Hf0.5Zr0.5O2 in space group Pca2₁ (No. 29), in-plane lattice fixed to the polar phase's (111) plane at -1% biaxial strain, most stable orientation of this phase, one Hf16Zr16O64 special quasirandom structure; DFT (PBEsol) (remark: not checked against measurements); smallest of the three pseudocubic lattice parameters 5.017 Å; intermediate pseudocubic lattice constant 5.040 Å; length of the longest pseudocubic cell edge 5.217 Å
vacancy-compensated Ca-doped HfO2 in the antipolar Pbca structure, 3.12% Ca on cation sites, 1.56% V_O on O sites, in-plane lattice fixed to the polar phase's (111) plane at +2% biaxial strain, most stable orientation of this phase, one Hf31CaO63 special quasirandom structure; r2SCAN+rVV10 (remark: not checked against measurements); smallest of the three pseudocubic lattice parameters 5.056 Å; intermediate pseudocubic lattice constant 5.102 Å; length of the longest pseudocubic cell edge 5.276 Å
vacancy-compensated Pb-doped Hf0.5Zr0.5O2 in the antipolar Pbca structure, 3.12% Pb on cation sites, 1.56% V_O on O sites, fully relaxed, single Zr16Hf15PbO63 SQS; DFT-LDA (remark: not checked against measurements); smallest of the three pseudocubic lattice parameters 4.963 Å; intermediate pseudocubic lattice constant 5.037 Å; length of the longest pseudocubic cell edge 5.208 Å
t-phase Hf0.5Zr0.5O2 (P42/nmc) with 6.25% Y (cation-site basis) and 1.56% compensating O vacancies (O-site basis), in-plane lattice fixed to the polar phase's (001) plane at -3% biaxial strain, most stable orientation of this phase, one Hf15Zr15Y2O63 special quasirandom structure; r2SCAN meta-GGA (remark: not checked against measurements); smallest of the three pseudocubic lattice parameters 4.915 Å; intermediate pseudocubic lattice constant 5.120 Å; length of the longest pseudocubic cell edge 5.244 Å
co-substituted orthorhombic HfO2 (space group Pbcn, No. 60) with 3.12% Al occupancy of the cation sites and 1.56% F occupancy of the anion sites, fully relaxed, single Hf31AlO63F SQS; DFT-LDA (remark: not checked against measurements); smallest of the three pseudocubic lattice parameters 4.872 Å; intermediate pseudocubic lattice constant 5.132 Å; length of the longest pseudocubic cell edge 5.629 Å
charge-compensated Nd-doped HfO2, space group Pbcn (No. 60), 6.25% cation-site doping, 1.56% of O sites vacant, fully relaxed, single Hf30Nd2O63 SQS; r2SCAN+rVV10 (remark: not checked against measurements); smallest of the three pseudocubic lattice parameters 4.968 Å; intermediate pseudocubic lattice constant 5.208 Å; length of the longest pseudocubic cell edge 5.649 Å
yttrium-doped tetragonal HfO2 (P42/nmc) with a dopant cation fraction of 12.5%, compensating oxygen vacancies at a site fraction of 3.12% and the dopants filling neighboring cation planes one by one along the polar phase's c direction, Hf28Y4O62 supercell, cell shape and volume relaxed to zero stress; HSE06 hybrid DFT (remark: not checked against measurements; the tetragonal cell is distorted, and is tetragonal only on average); smallest of the three pseudocubic lattice parameters 5.114 Å; intermediate pseudocubic lattice constant 5.123 Å; length of the longest pseudocubic cell edge 5.152 Å
Ce-doped monoclinic HfO2 (P21/c) with 6.25% of cation sites substituted, in-plane lattice fixed to the polar phase's (001) plane at +1% biaxial strain, most stable orientation of this phase, one Hf30Ce2O64 special quasirandom structure; r2SCAN+rVV10 (remark: not checked against measurements); smallest of the three pseudocubic lattice parameters 5.097 Å; intermediate pseudocubic lattice constant 5.227 Å; length of the longest pseudocubic cell edge 5.304 Å
orthorhombic antipolar ZrO2 (space group No. 61, Pbca) containing silicon on 6.25% of its cation sites, in-plane lattice fixed to the polar phase's (001) plane at -2% biaxial strain, most stable orientation of this phase, one Zr30Si2O64 special quasirandom structure; DFT-LDA (remark: not checked against measurements); smallest of the three pseudocubic lattice parameters 4.904 Å; intermediate pseudocubic lattice constant 5.066 Å; length of the longest pseudocubic cell edge 5.132 Å
Ba-substituted m-phase ZrO2 (P21/c) with a Ba cation fraction of 3.12% and a compensating O-vacancy fraction of 1.56%, in-plane lattice fixed to the polar phase's (111) plane at +1% biaxial strain, most stable orientation of this phase, one Zr31BaO63 special quasirandom structure; DFT (PBEsol) (remark: not checked against measurements); smallest of the three pseudocubic lattice parameters 4.950 Å; intermediate pseudocubic lattice constant 5.116 Å; length of the longest pseudocubic cell edge 5.321 Å
Hf0.5Zr0.5O2 in the tetragonal P42/nmc phase with 12.5% lanthanum and 12.5% tantalum substitution on the cation sublattice, fully relaxed, single Hf12Zr12La4Ta4O64 SQS; r2SCAN meta-GGA (remark: not checked against measurements; the tetragonal cell is distorted, and is tetragonal only on average); smallest of the three pseudocubic lattice parameters 5.170 Å; intermediate pseudocubic lattice constant 5.183 Å; length of the longest pseudocubic cell edge 5.235 Å
tetragonal (P42/nmc) ZrO2 with Ce on 6.25% of the cation sites, clamped to the polar phase's (001) plane at -3% biaxial strain, in its own lowest orientation, one quasi-random Zr30Ce2O64 cell; DFT-LDA (remark: not checked against measurements); smallest of the three pseudocubic lattice parameters 4.892 Å; intermediate pseudocubic lattice constant 5.072 Å; length of the longest pseudocubic cell edge 5.168 Å